trigonal HfSSe (space group P3m1), -3.6% equibiaxial strain in (0001), other strain components zero by HSE06 hybrid DFT (remark: doubtful: the step to a band edge, which was taken from another method's bands, may not hold here) → calculated band gap E<sub>g</sub> 0.57 eV
orthorhombic Ge<sub>2</sub>SiC (space group Pmm2), at 2.5 gigapascals by DFT (PBEsol) → density of states N(E) averaged over approximately E<sub>F</sub> ± 0.4 eV 0.145 states/eV per atom
trigonal CuInSe<sub>2</sub> (copper indium diselenide) (space group P3m1), +1% biaxial strain parallel to (0001) by PET-MAD-S 1.6 (machine-learned potential) → strain energy E<sub>s</sub> 1.792 meV/atom, mean biaxial stress (tension positive) 1.147 GPa
Ba2F2ClI (space group P4mm) by HSE06@PBE → calculated band gap E<sub>g</sub> 5.49 eV
4H-SiC (space group P63mc), +1.5% biaxial strain in the (0001) plane by DFT (PBE) → ε(0) 10.7 [experiment: unstrained SiC (4H, P63mc): static permittivity 9.7 (300 K)]
NbSnSe4, sheet, on the lattice of NbSnS4 by DFT (PBEsol) → work function φ 5.20 eV
tetragonal Fe (iron) (space group I4/mmm), +0.8% biaxial strain parallel to (001) by DFT-LDA → density of states N(E) averaged over approximately E<sub>F</sub> ± 0.4 eV 1.487 states/eV per atom, maximum spin magnetic moment on a single atom 1.240 μ_B [experiment: unstrained Fe (γ, Fm-3m): ordered moment 0.7 μB (for Fe, neutron diffraction)]
CaSO4 (space group F-43m), +2% uniaxial strain along [111] by HSE06 hybrid DFT → calculated minimum vertical band gap 6.532 eV
cubic lithium bismuthide, +1.2% biaxial strain parallel to (001) by GW (G₀W₀@PBE) → calculated minimum vertical band gap 1.793 eV
orthorhombic TiWO<sub>5</sub> (space group Amm2) by DFT (PBE) → lattice constant a 3.787 Å, b-axis lattice constant 3.825 Å, unit-cell parameter c 12.85 Å, crystal density 5.564 g cm⁻³, mean nearest-neighbor separation 1.896 Å, shortest center-to-vertex distance in the O coordination polyhedron 1.824 Å
BaFe2ZrO6 (space group P4/mmm) by MS2 → total magnetic moment per atom 0.20 μB per atom
trigonal Al<sub>3</sub>BiAsSb (space group P3m1) by PET-OMat-S (machine-learned potential) → bulk elastic modulus 49 GPa
monoclinic Ba<sub>2</sub>LaNbO<sub>6</sub> (space group C2/m), +1.5% biaxial strain parallel to (010) by HSE06@PBE → calculated band gap E<sub>g</sub> 5.01 eV
YGa2 (space group P6/mmm), +3% uniaxial strain along [0001], other dimensions held by DFT-LDA (remark: without LO-TO splitting) → maximum zone-center phonon frequency (no LO-TO splitting) 283 cm-1
Ga3AlO6 (space group Cm), at 3 GPa by GFN1-xTB (tight binding) → atomic volume 10.8 Å3/atom
CeLaFe2Ge2 (space group P4mm), on the lattice of CeLaFe2Si2 by DFT (PBEsol) → mean nearest-neighbor separation 2.541 Å, mean Ge-site bond distance (CN = 4) 2.369 Å
hexagonal WMoSe<sub>2</sub>Te<sub>2</sub> (space group P-6m2), uniaxial strain ∥ [1-100]: +1.5% by rVV10 (remark: without LO-TO splitting) → maximum zone-center phonon frequency (no LO-TO splitting) 277 cm-1
HfSeTe, isolated sheet, biaxial strain ε<sub>∥</sub> = +1% by DFT (PBE) → CBM depth below vacuum 4.72 eV
orthorhombic TiMoAl<sub>6</sub> (space group Cmmm) by DFT (PBEsol) → ΔH<sub>f</sub> -0.37 eV per atom
InP (space group P63mc), on the lattice of InAs by DFT (PBE) → C<sub>44</sub> 24.21 GPa, ν<sub>H</sub> 0.169, polycrystalline longitudinal sound velocity 4.132 km/s, v<sub>t</sub> (polycrystal) 2.609 km/s, Debye temperature from elastic constants 276.2 K [experiment: unstrained InP (F-43m): Poisson's ratio 0.36, longitudinal speed of sound 4.99 km/s, transverse speed of sound 3.08 km/s, Debye temperature 321 K]
tetragonal TlAlF<sub>4</sub> (thallium tetrafluoroaluminate) (space group P4/mmm), uniaxial strain ∥ [001]: +1.5% by DFT (PBEsol) → mean ε<sub>trans</sub> -0.223 %
MgMnTe2 (space group P-3m1) by DFT (PBEsol) (remark: not the ground state) → total magnetic moment per atom 1.23 μB per atom
rhombohedral W<sub>4</sub>SeS<sub>7</sub> (space group R3m), +0.5% biaxial strain parallel to (0001) by GLLB-SC → calculated band gap E<sub>g</sub> 1.37 eV
Mg2SSe (space group P4/mmm) by DFT (PBE) → calculated band gap E<sub>g</sub> 2.15 eV